[r2SCAN molecular dynamics] initially bare Si(100), with buckled dimers (p(2×2)), after adding 10.2 Cl per nm², one impact of a neutral 15 eV Ar atom, incident along the normal, on a line that passes 1.55 Å from Cl 0.7 Å below the top and 1.81 Å from Cl 1.9 Å below the top, slab at 0 K, depths below the host's highest atom, negative above it (remark: the total energy wasn't well conserved; one trajectory, not a mean): slab kinetic energy at 43.7 fs = 3.67 eV, slab kinetic energy at 55.7 fs = 5.72 eV, slab kinetic energy at 138.7 fs = 4.32 eV, slab kinetic energy at 297.7 fs = 5.12 eV, slab kinetic energy at 423.7 fs = 3.20 eV, slab kinetic energy at 555.7 fs = 3.66 eV